Computed values

Formula, Symmetry, System, Theory, Seebeck coefficient at 900 K and a carrier concentration of 1e+18 cm⁻³ [μV K⁻¹], Seebeck coefficient at 900 K and a carrier concentration of 1e+19 cm⁻³ [μV K⁻¹], Seebeck coefficient at 900 K and a carrier concentration of 1e+20 cm⁻³ [μV K⁻¹]
α-silver gallium oxide, R-3m, electron transport, HSE06 with spin–orbit coupling, -516, -320, -143